Within r2SCAN+rVV10, BaYCuSe3 (P2_1/m) is found to have an average electron effective mass of 0.52 m_e.
Within r2SCAN+rVV10, K4ZnCl6 (R-3c) is found to have an average electron effective mass of 0.53 m_e.
CsC10 (Im-3) was studied in DFT-r2SCAN, where its average electron effective mass equals 2.90 m_e.
Ra3Fe2CmO9 (P-3m1) was studied in r2SCAN+U, where its average electron effective mass equals 0.76 m_e.
Within DFT-r2SCAN, moganite-type AlPO4 (P2/c) is found to have an average electron effective mass of 0.52 m_e.
K3Ca2RuO6 (C2/m) was studied in DFT-r2SCAN, where its average electron effective mass equals 11.00 m_e.
K2HgSiS4 (C2) was studied in r2SCAN+rVV10, where its average electron effective mass equals 0.87 m_e.
Within r2SCAN+rVV10, C12H18N8O2 (P-1) is found to have an average electron effective mass of 5.90 m_e.
Li2Hf(OH)6 (R-3) was studied in r2SCAN+rVV10, where its average electron effective mass equals 0.55 m_e.
Within DFT-r2SCAN, AgAlO2 (Pna21) is found to have an average electron effective mass of 0.39 m_e.
Within r2SCAN+U+rVV10, Cr3O8 (C2/m) is found to have an average electron effective mass of 6.30 m_e.
Within DFT-r2SCAN, LiCuP2O6 (C2/c) is found to have an average electron effective mass of 0.71 m_e.
Within r2SCAN+rVV10, ZrTeS4 (Pmn21) is found to have an average electron effective mass of 0.54 m_e.
Within r2SCAN+rVV10, Cs2AmCl4 (I4/mmm) is found to have an average electron effective mass of 0.50 m_e.
Within DFT-r2SCAN, Li3CeU2Se6 (C2/m) is found to have an average electron effective mass of 0.39 m_e.
Within DFT-r2SCAN, Bi4(Te2O10)(IO3)2Cl2 (Cc) is found to have an average electron effective mass of 2.60 m_e.